DFT results

EtSH adsorbed on dried amorphous SiO2, with strained, exposed Si and 1.4 free OH per nm², adsorbed without dissociation, 0.69/nm²
functional: ωB97M-V//r²SCAN+rVV10
remark: the same calculation in r2SCAN+rVV10 missed its lab check; one small patch, and a learned potential made the glass; the surface is metastable, as it has a lower form; at best metastable, as a reacted form is lower in r2SCAN+rVV10
adsorption energy E_ads (negative = exothermic): -0.96 eV